Calculated properties

Compound & System & Functional & Remark & Result \\
\hline
gaseous PbOF & name: fluorooxolead & B2GP-PLYP-D3(BJ)//ωB97X-D3(BJ) & not checked against measurements; a ground state's spin is unsure & adiabatic ionization energy 9.90 eV \\
gaseous LaCl & name: lanthanum monochloride & PBE0-D3(BJ)//ωB97X-D3(BJ) & not checked against measurements; a ground state's spin is unsure & adiabatic ionization energy 5.66 eV; vertical electron affinity 0.89 eV; adiabatic electron affinity 0.94 eV \\
gaseous C6H6 & name: benzene & r2SCAN-D4//ωB97X-D3(BJ) & - & adiabatic ionization energy 9.02 eV \\
gaseous Ni(NH3) & name: amminenickel & PBE0-D3(BJ)//ωB97X-D3(BJ) & not checked against measurements; a ground state's spin is unsure & adiabatic ionization energy 5.83 eV; adiabatic electron affinity (the anion is in loosely held pieces) 0.59 eV \\
gaseous RhMe2 & name: dimethylrhodium & B2GP-PLYP-D3(BJ)//ωB97X-D3(BJ) & not checked against measurements; a ground state's spin is unsure & adiabatic ionization energy 7.97 eV \\
gaseous Fe(CO)4 & name: tetracarbonyliron & ωB97M-V//ωB97X-D3(BJ) & unsure, as CCSD(T) disagrees; a ground state's spin is unsure & adiabatic ionization energy 6.96 eV \\
gaseous H3PO3 & name: phosphonic acid & CCSD(T)//ωB97X-D3(BJ) & not checked against measurements & adiabatic ionization energy 10.76 eV \\
gaseous CoI2 & name: cobalt diiodide & r2SCAN-D4//ωB97X-D3(BJ) & not checked against measurements; a ground state's spin is unsure & adiabatic ionization energy 8.83 eV \\
gaseous TaCl4(dmp) & name: tetrachloro(3-dimethylaminopropyl)tantalum & r2SCAN-D4//ωB97X-D3(BJ) & not checked against measurements; the ion is at best metastable & adiabatic ionization energy 7.95 eV \\
gaseous RuMeCl2 & name: dichloro(methyl)ruthenium & CCSD(T)//ωB97X-D3(BJ) & not checked against measurements; a ground state's spin is unsure & adiabatic ionization energy 9.20 eV \\
gaseous tBuSH & name: tert-butanethiol & r2SCAN-D4//ωB97X-D3(BJ) & - & adiabatic ionization energy 8.71 eV \\
gaseous Re(O)Me & name: methyloxorhenium & ωB97M-V//ωB97X-D3(BJ) & not checked against measurements; a ground state's spin is unsure & adiabatic ionization energy 8.42 eV; adiabatic electron affinity 1.09 eV; anion vertical detachment energy 1.33 eV \\
gaseous Ni(CO)3 & name: tricarbonylnickel & B2GP-PLYP-D3(BJ)//ωB97X-D3(BJ) & this method's mean absolute error is over its lab check's limit; the double hybrid and the other functionals disagree & adiabatic ionization energy 9.56 eV \\
gaseous Mo(MeCp)(CO)2 & name: dicarbonyl(methylcyclopentadienyl)molybdenum & B2GP-PLYP-D3(BJ)//ωB97X-D3(BJ) & this method's mean absolute error is over its lab check's limit; a ground state's spin is unsure & adiabatic ionization energy 6.93 eV \\
gaseous CH3CH2OSi(CH2CH2CH2)(OCH2CH3)2 & - & ωB97M-V//ωB97X-D3(BJ) & not checked against measurements & adiabatic ionization energy (the cation is rearranged) 5.48 eV \\
gaseous SiF & name: fluorosilylidyne radical & PBE0-D3(BJ)//ωB97X-D3(BJ) & - & adiabatic ionization energy 7.52 eV \\
gaseous PtOBr2 & name: dibromooxoplatinum & B2GP-PLYP-D3(BJ)//ωB97X-D3(BJ) & not checked against measurements; a ground state's spin is unsure & adiabatic ionization energy 9.30 eV; vertical electron affinity 3.44 eV; adiabatic electron affinity 3.53 eV \\
gaseous Ru(O2CH)3 & name: tris(formato)ruthenium & ωB97M-V//ωB97X-D3(BJ) & not checked against measurements & adiabatic ionization energy 9.12 eV; vertical electron affinity 2.02 eV; adiabatic electron affinity 2.42 eV; anion vertical detachment energy 2.70 eV \\
gaseous CoH2F & name: fluorodihydridocobalt & PBE0-D3(BJ)//ωB97X-D3(BJ) & not checked against measurements; a ground state's spin is unsure; a species has a lower, rearranged form & adiabatic ionization energy (the cation is rearranged) 6.88 eV; vertical electron affinity 1.34 eV \\
gaseous MnCl3 & name: manganese trichloride & ωB97M-V//ωB97X-D3(BJ) & not checked against measurements & adiabatic ionization energy (the cation is rearranged) 10.28 eV; vertical electron affinity 4.00 eV; adiabatic electron affinity 4.75 eV; anion vertical detachment energy 5.40 eV \\
gaseous CH3CHCCCH2CH3 & - & ωB97M-V//ωB97X-D3(BJ) & not checked against measurements & adiabatic ionization energy 7.08 eV \\
gaseous AgBr & name: silver monobromide & ωB97M-V//ωB97X-D3(BJ) & not checked against measurements; includes a large, rough spin-orbit shift & adiabatic ionization energy 9.20 eV \\
gaseous PS2 & name: phosphorus disulfide & ωB97M-V//ωB97X-D3(BJ) & not checked against measurements & adiabatic ionization energy (the cation is rearranged) 8.30 eV; vertical electron affinity 2.64 eV; adiabatic electron affinity 3.12 eV; anion vertical detachment energy 3.39 eV \\
gaseous RhBr3 & name: rhodium tribromide & CCSD(T)//ωB97X-D3(BJ) & not checked against measurements; a ground state's spin is unsure; the ion may have a lower form & adiabatic ionization energy 9.41 eV \\
gaseous TiI3 & name: titanium triiodide & ωB97M-V//ωB97X-D3(BJ) & not checked against measurements; unsure, as CCSD(T) disagrees & adiabatic ionization energy 8.62 eV; adiabatic electron affinity 2.84 eV \\
gaseous Ru(OMe)2 & name: dimethoxoruthenium & B2GP-PLYP-D3(BJ)//ωB97X-D3(BJ) & not checked against measurements; a ground state's spin is unsure & adiabatic ionization energy 7.42 eV \\
gaseous RuCp2 & name: bis(cyclopentadienyl)ruthenium & B2GP-PLYP-D3(BJ)//ωB97X-D3(BJ) & not checked against measurements & adiabatic ionization energy 7.29 eV \\
gaseous 1,4-C6H4(NH2)2 & name: 1,4-diaminobenzene & r2SCAN-D4//ωB97X-D3(BJ) & - & adiabatic ionization energy 6.43 eV \\
gaseous ZrCl3 & name: zirconium trichloride & B2GP-PLYP-D3(BJ)//ωB97X-D3(BJ) & not checked against measurements & adiabatic ionization energy 7.83 eV; vertical electron affinity 1.27 eV \\
gaseous BiMe2 & name: dimethylbismuth & r2SCAN-D4//ωB97X-D3(BJ) & - & adiabatic ionization energy 7.26 eV \\
gaseous GaMe2Et & name: ethyldimethylgallium & CCSD(T)//ωB97X-D3(BJ) & not checked against measurements & adiabatic ionization energy 8.22 eV \\
gaseous AlF2(PMe3) & name: difluoro(trimethylphosphine)aluminium & ωB97M-V//ωB97X-D3(BJ) & not checked against measurements & adiabatic ionization energy 5.49 eV \\